Simulation summary

## Ru (space group P6$_{3}$/mmc), close-packed steps, alternately of type A and type B, between (0001) terraces, unreconstructed monatomic steps, vicinal (01$\bar{1}$6) surface, terrace width 7.0 Å, averaged over the two alternating steps
RPBE on rescaled PBEsol geometries results
remark: the same calculation in r2SCAN+rVV10 missed its lab check
ledge formation energy per edge repeat unit: 514 meV
step formation energy β per unit length: 188.5 meV/Å

## bare Mo(110) surface, C atom (in C4H4S; bonded to H and C, and to 3 Mo of the surface) of reacted thiophene (rearranged), θ = 0.89 nm⁻²
PBEsol ΔSCF on r2SCAN+rVV10 geometries results
remark: its lab check passed, but had no case like this; other products may be lower
E$_{B}$(C 1s) (E$_{F}$ = 0, calibrated to one experimental line): 284.02 eV